Formula	Symmetry	Method	Optimally tuned short-range exact-exchange fraction [%]	WF spread Ω for the orbital used to tune the hybrid [Å²]
SrCa$_3$Hf$_4$O$_{12}$	Pm	an optimally tuned hybrid (PBE-based)	27.4	1.24
CuGe$_2$P$_3$	Cc	an optimally tuned hybrid (PBE-based)	18.6	3.49
2H-CuGaO2	P63/mmc	an optimally tuned hybrid (PBE-based)	27.2	0.73
ZnIn$_2$GeN$_4$	I-42m	an optimally tuned hybrid (PBE-based)	18.9	2.14